Computed values

DFT-HSE06 run on wurtz-stannite Li2CdGeS4 finished: formation enthalpy = -1.0 eV/atom
DFT-PBEsol run on MnFe2Ni (I4/mmm) (remark: doubtful) finished: formation enthalpy = 0.0 eV/atom
BLYP run on SrPdP (P213) (remark: doubtful: it includes the strain energy of another functional's geometry) finished: formation enthalpy = -1.1 eV/atom
DFT-PBEsol run on BaAl2B2O7 (R32) finished: formation enthalpy = -2.9 eV/atom
PET-OMat-S (machine-learned potential) run on ScHf2N3 (P-3m1) finished: formation enthalpy = -1.9 eV/atom
DFT-r2SCAN run on Sr4MgZnSbAs3 (Cm) finished: formation enthalpy = -1.2 eV/atom
r²SCAN+D4+SOC run on Fr8Hg2As3P (Pm) (remark: doubtful: it includes the strain energy of another functional's geometry) finished: formation enthalpy = -0.5 eV/atom
optB86b-vdW run on YNiIn2 (Cmcm) (remark: doubtful: it includes the strain energy of another functional's geometry) finished: formation enthalpy = -0.5 eV/atom
DFT-HSE06 run on Ca2MgAsSb (Cmc21) finished: formation enthalpy = -1.1 eV/atom
DFT-r2SCAN run on Zr4Al (I4/m) finished: formation enthalpy = -0.2 eV/atom
MS-PBEl run on V3Al (Fm-3m) (remark: doubtful: it includes the strain energy of another functional's geometry) finished: formation enthalpy = -0.1 eV/atom
SevenNet-l3i5 (machine-learned potential) run on Ti2BN (Cmcm) finished: formation enthalpy = -1.4 eV/atom
DFT-HSE06 run on Sr2Pd4AuGa3 (P-4m2) finished: formation enthalpy = -0.8 eV/atom
PET-OMat-S (machine-learned potential) run on La3Cu4Al4 (I-43m) finished: formation enthalpy = -0.3 eV/atom
PET-OMat-S (machine-learned potential) run on Na2PtTe2 (Cmc21) finished: formation enthalpy = -0.7 eV/atom
DFT-r2SCAN run on scandium monoselenide (P63/mmc) (remark: doubtful: it includes the strain energy of another functional's geometry) finished: formation enthalpy = -1.8 eV/atom
DFT-r2SCAN run on Mg5Ag4Zn (P4/mmm) finished: formation enthalpy = -0.2 eV/atom
DFT-PBEsol run on PdRhSe3 (R-3) finished: formation enthalpy = -0.4 eV/atom
DFT-HSE06 run on Sr2AuCu (P21/m) (remark: doubtful: it includes the strain energy of another functional's geometry) finished: formation enthalpy = -0.4 eV/atom
DFT-HSE06 run on PdNi5 (P-62m) (remark: doubtful: it includes the strain energy of another functional's geometry) finished: formation enthalpy = -0.1 eV/atom
DFT (LDA) run on MgHgO2 (C2/c) (remark: doubtful: it includes the strain energy of another functional's geometry) finished: formation enthalpy = -1.8 eV/atom
vdW-DF2 run on Ba4Ta2O9 (P63/m) (remark: doubtful: it includes the strain energy of another functional's geometry) finished: formation enthalpy = -3.5 eV/atom
PET-OMAD-S (machine-learned potential) run on Cu2In2SiGeSe8 (C2) finished: formation enthalpy = -0.4 eV/atom
DFT-r2SCAN run on SnGe4C (Cm) finished: formation enthalpy = 0.4 eV/atom